Simulation summary

PBEsol on HSE06 geometries predicts that Cl on N's site in wurtzite AlN (P63mc) (charge +1, spin 1/2, about Cs symmetry, nucleus: Al with 4 N at 1.87 to 1.90 Å, 3.32 Å from the atom with the most spin) (remark: the isotropic part lacks core polarization) has an isotropic ²⁷Al hyperfine coupling a of 53.4 MHz and an axial ²⁷Al hyperfine coupling b (A∥ = a + 2b) of 1.16 MHz.
DD-PBE0 on HSE06 geometries predicts that the Vac_O–Vac_Al complex in theta-alumina (charge +2, spin 3/2, on the Al site with 4 O at a mean 1.77 Å and the O site with 3 Al at a mean 1.83 Å, about Cs symmetry, nucleus: Al with 4 O at 1.75 to 1.80 Å, 3.39 Å from the atom with the most spin, mean of 2 alike) (remark: the ground state is unsure; the isotropic part lacks core polarization) has an isotropic ²⁷Al hyperfine coupling a of -5.35 MHz and an axial ²⁷Al hyperfine coupling b (A∥ = a + 2b) of 0.27 MHz.